{"compound": "In2Ga2As3N", "space_group": "Pm", "method": "r²SCAN", "remark": "doubtful: it includes the strain energy of another functional's geometry", "ΔE_mix vs. Pmc21 InGaN2 and Pmc21 InGaAs2 [meV per atom]": 122.7}